First-principles data

At the r2SCANh level, PbZrO3 (Pbam) shows a total (electronic + ionic) dielectric constant of 99.5. In experiments on it, the static permittivity is 110 (antiferroelectric).
According to r2SCANh, monoclinic Au2GaAlS4 (P2/m) has a total (electronic + ionic) dielectric constant of 10.9.